[PET-OMAD-S+D3(BJ) (machine-learned potential)] hexagonal MoSeTe [P6_3mc, No. 186]: lowest zone-centre optic mode frequency (negative when imaginary) = 38.50 1/cm
[DFT-PBEsol] monoclinic HfZrTiSiO8 [P2, No. 3] (remark: doubtful: the cell and its end members may not have kept one structure): ΔE_mix vs. P2 HfZrTi2O8 and P2 HfZrSi2O8 = -4.056 meV atom⁻¹
[PBE+D3(BJ)] trigonal InGa3Se3S [P3m1, No. 156], arsenic-for-selenium substitution (As_{Se}) (site 1 of 3), 1 out of 12 (remark: doubtful: the moment doesn't fit the electron count, so bands are partly filled on this k-mesh): net spin magnetisation per cell = 0.556 μB, highest spin magnetic moment among all atomic sites = 0.054 μB
[HSE06@PBE] orthorhombic ordered Sn0.75Ge0.25O2 [Pmmm, No. 47], nitrogen-for-oxygen substitution (N_{O}) (site 3 of 4), 1 out of 16: calculated widest band gap in the vicinity of the Fermi level = 2.605 eV, calculated gap between the highest occupied and lowest unoccupied levels = 2.605 eV, net spin magnetisation per cell = 1 μB, highest spin magnetic moment among all atomic sites = 0.303 μB
[DFT-PBE] ZrRuN2 [R-3m], (11-20) surface, 9.9 Å film: mean NN distance = 2.132 Å, geometric slab thickness excluding atomic radii = 8.248 Å, minimum interatomic distance = 2.091 Å
[DFT-r2SCAN] monoclinic IrCoGeSi [P2_1, No. 4]: average DOS within approximately ±0.4 eV of the Fermi level = 0.409 states/eV per atom
[DFT-PBEsol] rhombohedral Cu2SeBr [R3m, No. 160], sulfur-for-bromine substitution (S_{Br}), 1 out of 7: lattice constant a = 3.842 Å, cell length c = 19.28 Å, avg. dopant–NN distance (4 neighbors) = 2.189 Å, relative change in volume per atom = -1.903 %
[DFT (LDA)] PdNi [C2/m], (100) surface, 17.1 Å film: magnetic moment per atom = 0.54 μ_B/atom
[DFT-PBEsol] rhombohedral CdHgSSe [R3m, No. 160], (11-20) surface, film thickness 8.5 Å: calculated band gap = 1.00 eV
[MACE-MPA-0 (machine-learned potential)] orthorhombic Ta3As2P [Imm2, No. 44]: G_Hill = 124.0 GPa, isotropic Young's modulus in the Voigt–Reuss–Hill (VRH) scheme = 308.9 GPa, Poisson's ratio νH in the Hill approximation = 0.245, longitudinal sound speed in the polycrystalline material = 5.553 km/s, polycrystalline shear wave velocity = 3.225 km/s, Debye temperature from elastic constants = 416.0 K
[AM05] K8TiPbO8 [P1] (remark: doubtful): orientationally averaged effective hole mass (harmonic average) = 7.779 m0
[DFT-PBE] monoclinic RbAgHfTe3 [P2_1/m, No. 11], (001) surface, film thickness 10.0 Å: EA = 4.16 eV